DFT results

When Y-site Rh in rhombohedral YOF is calculated with r²SCAN, the nearest-neighbour Rh–O distance, charge state -1 is 1.97 Å, the displacement of Rh from the lattice site in charge state -1 is 1.00 Å, the nearest-neighbour Rh–O distance, charge state -2 is 2.03 Å, the displacement of Rh from the lattice site in charge state -2 is 1.19 Å, the nearest-neighbour Rh–O distance, charge state -3 is 2.09 Å and the displacement of Rh from the lattice site in charge state -3 is 1.18 Å.